First-principles data

rev-vdW-DF2//r²SCAN+rVV10 gives ClF₃ adsorbed on amorphous SiO₂ functionalized with Si-CH₃ groups at 4.1 per nm² (coverage 0.69 per nm², reacted: split into FCl (unbound), CH3F (with CH3 from the surface, unbound) and F (on Si), 2 Cl-F bonds opened) (remark: not checked against measurements; one small patch, and a learned potential made the glass; other products may be lower) a reactive adsorption energy from the gas (negative if exothermic) of -5.62 eV.

ωB97M-V//r²SCAN+rVV10 predicts that CO adsorbate on a bare α-MoO₃(010) slab (coverage 0.77 per nm², reacted: CO2 (with O from the surface, unbound)) (remark: other products may be lower) has a reactive adsorption energy from the gas (negative if exothermic) of -0.18 eV.

HSE06-D3//r²SCAN+rVV10 predicts that SiMe3F adsorbed on bare Si(100), with buckled dimers (p(2×2)) (coverage 0.85 per nm², reacted: split into SiC3H9 (on Si) and F (on Si), 1 Si-F bond opened) (remark: the same calculation in r2SCAN+rVV10 missed its lab check; other products may be lower) has a reactive adsorption energy from the gas (negative if exothermic) of -2.22 eV.

r²SCAN+rVV10 predicts that butanal adsorbed on β-Si3N4(0001) with 6.0 NH2 and 6.0 NH per nm² (coverage 0.67 per nm², reacted: C4H10NO (with NH2 from the surface, on Si)) (remark: not checked against measurements; other products may be lower) has a reactive adsorption energy from the gas (negative if exothermic) of -1.12 eV.

rev-vdW-DF2//r²SCAN+rVV10 predicts that NbCl₅ adsorbate on a bare α-Al₂O₃(0001) slab (coverage 0.73 per nm², reacted: split into NbCl4 (on Al and O) and Cl (on Al), 1 Nb-Cl bond opened) (remark: not checked against measurements; other products may be lower) has a reactive adsorption energy from the gas (negative if exothermic) of -3.23 eV.

HSE06-D3//r²SCAN+rVV10 predicts that atomic H adsorbed on GaAs(100)-(2×2), ending in As dimers with one H each (coverage 0.78 per nm², reacted: H2 (with H from the surface, unbound)) (remark: not checked against measurements; other products may be lower) has a reactive adsorption energy from the gas (negative if exothermic) of -1.48 eV.

rev-vdW-DF2//r²SCAN+rVV10 gives MoF₆ adsorbate on the clean (110) face of rutile-structured TiO₂ (coverage 0.87 per nm², reacted: split into MoOF4 (with O from the surface, on O and Ti) and 2 × F (on Ti), 2 Mo-F bonds opened) (remark: not checked against measurements; depends on the slab's thickness; other products may be lower) a reactive adsorption energy from the gas (negative if exothermic) of -1.96 eV.

RPBE-D3//r²SCAN+rVV10 predicts that O₂/Ge(100)-(2×1)-H (one H bonded to each dimer atom) (coverage 0.78 per nm², reacted: 2 of its O on 1 Ge, inserted into a surface bond, and in the surface 1 Ge-Ge bond opened) (remark: not checked against measurements; other products may be lower) has a reactive adsorption energy from the gas (negative if exothermic) of -1.05 eV.

rev-vdW-DF2 gives ZrCl₄/(2×1)-O/W(110) with half a monolayer of threefold-site O (coverage 0.88 per nm², reacted: split into ZrCl3 (on O and W) and Cl (on W), 1 Zr-Cl bond opened) (remark: not checked against measurements; other products may be lower) a reactive adsorption energy from the gas (negative if exothermic) of -2.10 eV.

r²SCAN+rVV10 gives SOCl₂ on the bare iridium (111) surface (coverage 0.98 per nm², reacted: split into SO (on Ir) and 2 × Cl (on Ir), 2 S-Cl bonds opened) (remark: this method missed its lab check) a reactive adsorption energy from the gas (negative if exothermic) of -4.94 eV.

rev-vdW-DF2//r²SCAN+rVV10 predicts that XeF2 adsorbed on amorphous HfO2 with 6.7 OH per nm² (coverage 0.84 per nm², reacted: split into Xe (unbound) and 2 × F (on Hf), 2 Xe-F bonds opened) (remark: not checked against measurements; one small patch, and a learned potential made the glass; other products may be lower) has a reactive adsorption energy from the gas (negative if exothermic) of -2.54 eV.

rev-vdW-DF2//r²SCAN+rVV10 predicts that clean beta-phase Ga₂O₃(010) substrate after NF₃ adsorption (coverage 0.73 per nm², reacted: split into NO (with O from the surface, unbound) and 3 × F (on Ga), 3 F-N bonds opened) (remark: not checked against measurements; the surface is metastable, as it has a lower form; other products may be lower) has a reactive adsorption energy from the gas (negative if exothermic) of -7.03 eV.